First-principles data

According to WC, monoclinic O7 Sc2 Si1 Ti1 in Cm (remark: doubtful: it includes the strain energy of another functional's geometry) has an energy of mixing from Sc2Si2O7 and Sc2Ti2O7 in the C2/m structure of 7.321 meV/atom.